DFT results

the reaction CO* → C* + O* on Ni-terminated δ-Ni2Si(100) (axes b < a < c)
functional: rev-vdW-DF2
remark: this method missed its lab check; the surface itself rearranges; a much lower path may exist
E_TS − E_IS, with the adsorbed reactant as initial state: 2.29 eV
E_TS − E(gas-phase reactant): 0.45 eV

Ni vacancy on Si-terminated fluorite NiSi2(111), ideal bulk truncation, energetically most favorable termination
functional: RPBE + transition-state theory with r²SCAN vibrations
remark: the same calculation in r2SCAN missed its lab check on pure metals' adatoms; which defect holds an off-stoichiometry is unsure; a lower path may exist; a lower form of the defect may exist; this ideal face wouldn't be stable in equilibrium
lg(δD) for surface mass transport, δD in cm³/s, T = 100 °C, stoichiometric crystal: -38.8
lg(δD) for surface mass transport, δD in cm³/s, T = 300 °C, stoichiometric crystal: -28.1
lg(δD) for surface mass transport, δD in cm³/s, T = 400 °C, stoichiometric crystal: -25.0